DFT results

With r²SCAN+rVV10, we obtain for a single Fe adatom on 1L-MoSe2 a nearest-neighbour distance to Se at the preferred adsorption site of 2.26 Å, a height h at the preferred adsorption site, above the top atom of the clean surface of 1.01 Å, a net Bader charge at the lowest-energy adsorption site of 0.57 e and an abs(μ_spin) on the adatom (Hirshfeld, lowest site) of 2.48 μ_B.